{"formula": "amorphous Si3N4 with surface densities of 4.3 NH2 and 4.3 NH per nm²", "case": "reaction [C5H7O2]* + MoOF4 → F* + [C5H7O2]MoOF3 at a full inhibitor layer of acetylacetone (enol) (bound by Hacac + NH2* → C5H7O2* + NH3; 3.4 per nm²), in-plane cell area 1.16 nm², pressure of the gas 10 Pa", "xc": "transition-state theory on optB88-vdW//r2SCAN+rVV10", "remark": "not checked against measurements; its edge-sharing tetrahedra may be unusually reactive; one patch of a glass that a learned potential made; the slab has a lower form; with estimated vibrations", "log10(net TOF / s⁻¹) at 250 °C, without competing reactions": -18.1, "log10(net TOF / s⁻¹) at 400 °C, without competing reactions": -13.7, "log10(net TOF / s⁻¹) at 550 °C, without competing reactions": -10.9}
{"formula": "dried amorphous SiO2 surface exposing strained Si sites (free OH density 1.4 nm⁻²)", "case": "reaction SiH3Cl → SiH3* + Cl*, in-plane cell area 1.45 nm², pressure of the gas 10 Pa", "xc": "transition-state theory on rev-vdW-DF2//r2SCAN+rVV10", "remark": "this method missed its lab check on sticking probabilities; one patch of a glass that a learned potential made; the slab has a lower form", "log10(net TOF / s⁻¹) at 150 °C, without competing reactions": -2.6, "log10(net TOF / s⁻¹) at 250 °C, without competing reactions": -2.1, "log10(net TOF / s⁻¹) at 350 °C, without competing reactions": -1.6, "log10(net TOF / s⁻¹) at 450 °C, without competing reactions": -1.3}